Formula & Case & Theory & Remark & Result \\
\hline
amorphous multicomponent oxide with In, Ga and Zn cations in a mole ratio of 2:2:1 & O atom (bonded to 2 In and 1 Ga at 1.90 to 2.15 Å), defect-free, quenched sample 2 & HSE06 on r2SCAN geometries & such values missed their lab check; a learned potential made the glass & ¹⁷O quadrupolar coupling constant C_Q 4.93 MHz \\
amorphous multicomponent oxide with In, Ga and Zn cations in a mole ratio of 4:2:3 & O atom (bonded to 2 In and 2 Ga; 3.22 Å from the defect) at an O vacancy (charge 0; the missing O was bonded to 2 In and 1 Ga; nearest metals Ga at 1.4 Å, In at 1.8 Å, In at 2.3 Å, Zn at 2.7 Å and Zn at 3.4 Å) & r2SCAN & such values missed their lab check; a learned potential made the glass & ¹⁷O quadrupolar coupling constant C_Q 4.37 MHz; η$_{Q}$ 0.64 \\